{"formula": "In₃Ga₂AlN₆", "sg": "R3", "case": "Cd dopant on a Ga site (Cd_Ga) (site 1 of 2), 1 out of 4", "xc": "HSE06", "remark": "doubtful", "calculated largest energy gap near the Fermi level [eV]": 1.485, "total spin moment per cell [μB]": 0.000, "largest single-site spin moment (m_max) [μB]": 0.136}
{"formula": "CaMg₃O₄", "sg": "Pmmm", "xc": "HSE06", "calculated largest energy gap near the Fermi level [eV]": 5.768, "calculated energy separation between the highest filled and lowest empty states [eV]": 5.768}
{"formula": "ordered BaAgAs₀.₅Sb₀.₅", "sg": "P6̄m2", "case": "Te dopant on an As site (Te_As), 1 out of 4", "xc": "HSE06", "calculated largest energy gap near the Fermi level [eV]": 0.431, "calculated energy separation between the highest filled and lowest empty states [eV]": 0.000}
{"formula": "Be₂Zn₅S₄Se₃", "sg": "R3m", "xc": "r2SCAN", "calculated largest energy gap near the Fermi level [eV]": 2.555, "calculated energy separation between the highest filled and lowest empty states [eV]": 2.555}
{"formula": "H2PbAlO2F3", "sg": "P-1", "case": "N substituting for O (3-fold site), 1 in 8", "xc": "HISS", "calculated largest energy gap near the Fermi level [eV]": 4.170, "calculated energy separation between the highest filled and lowest empty states [eV]": 4.170, "total spin moment per cell [μB]": 1}
{"formula": "CdGa₂Se₂Te₂", "sg": "P1", "xc": "r2SCAN+D3(BJ)", "calculated largest energy gap near the Fermi level [eV]": 1.722, "calculated energy separation between the highest filled and lowest empty states [eV]": 1.722}
{"formula": "ordered MoS₁.₅Te₀.₅", "sg": "P3̄m1", "case": "Se dopant on a Te site (Se_Te), 1 out of 6", "xc": "HLE17", "calculated largest energy gap near the Fermi level [eV]": 0.434, "calculated energy separation between the highest filled and lowest empty states [eV]": 0.434}
{"formula": "In2Al5As6Sb", "sg": "Cm", "case": "Zn substituting for Al (site 1 of 5), 1 in 10", "xc": "HSE06", "calculated largest energy gap near the Fermi level [eV]": 1.450, "calculated energy separation between the highest filled and lowest empty states [eV]": 0.000}